| formula | symmetry | case | theory | remark | ¹⁷⁷Hf isotropic hyperfine parameter a_iso [MHz] | axial part (A∥ − A_iso)/2 of the ¹⁷⁷Hf hyperfine tensor [MHz] |
|---|---|---|---|---|---|---|
| hafnia | Pca21, No. 29 | Ti_Hf center, charge +1, spin 1/2, about C1 symmetry, nucleus: Hf with 7 O at 2.03 to 2.26 Å, 2.26 Å from the atom with the most spin | PBEsol on HSE06 geometries | hardly checked against measurements for such a metal; a lower, rearranged state exists; the electron may be partly the host's own; the isotropic part lacks core polarization | -6.58 | 0.51 |